Calculated properties

DFT-PBEsol predicts that PdLi2Ge [F-43m, no. 216] has an atomic volume of 13.4 A^3/atom.
DFT-r2SCAN predicts that BaGeSi3O9 [P-6c2, no. 188] (remark: without LO-TO splitting) has a highest Γ-point phonon frequency of 1147 cm-1.
DFT-HSE06 gives ZrAg2Te3 [C2/m, no. 12] a computed smallest direct gap of 1.15 eV and a computed fundamental gap including spin–orbit effects of 0.85 eV.
DFT-r2SCAN gives the Al9Mn3Ca (110) surface [C2/m, no. 12] a specific surface energy of 1.30 J m⁻².